Calculated properties

[r2SCAN+rVV10] silicon and tin co-doped HfO2, monoclinic P21/c polymorph, 6.25% and 6.25% of cation sites respectively, stress-free, one quasi-random Hf28Si2Sn2O64 cell: average Bader charge of Si = 3.28 e, average Bader charge of Hf = 2.72 e, average Bader charge of Sn = 2.62 e, average Bader charge of O = -1.38 e
[r2SCAN+rVV10] wurtzite ZnO with Si on 4.17% of the cation sites and compensating vacancies on 4.17% of the cation sites, stress-free, one quasi-random Zn44Si2O48 cell: average Bader charge of Si = 3.29 e